First-principles data

- AlBNP (P3m1), (11-20) surface, 7.9 Å film: BEEF-vdW electron affinity 3.59 eV
- (101)-oriented Cd2GeSe4 surface (I-42m), film thickness 21.0 Å: HISS electron affinity 4.10 eV
- (001)-oriented AgPbAsS3 surface (P21/c), film thickness 3.6 Å: PBEsol electron affinity 3.71 eV
- CdInAsS (R3m), (11-20) surface, 12.7 Å film: r2SCAN+SOC electron affinity 4.20 eV
- (11-20)-oriented CsBrF6 surface (R-3m), film thickness 11.5 Å: r²SCAN electron affinity 4.32 eV
- (11-20)-oriented SrNiH6 surface (R-3m), film thickness 9.3 Å: BEEF-vdW electron affinity 3.81 eV
- MgZn3S4 (Cm), (010) surface, 9.6 Å film: r2SCAN+D3(BJ) electron affinity 3.20 eV
- ZnPS3 (R-3), two-dimensional structure, 4-layer: rev-vdW-DF2 electron affinity 4.15 eV
- (010)-oriented BaAgBiTe3 surface (P21/m), film thickness 6.8 Å: r²SCAN electron affinity 3.57 eV
- (001)-oriented CaMgS2 surface (Cmcm), film thickness 10.9 Å: rev-vdW-DF2 electron affinity 2.44 eV
- LaOAt, Se atom occupying an O lattice site (Se_O) in a sheet, substituted fraction x = 1/8: TASK electron affinity 2.30 eV
- (11-20)-oriented InAl2BAs4 surface (R3m), film thickness 5.9 Å: HSE12 electron affinity 4.36 eV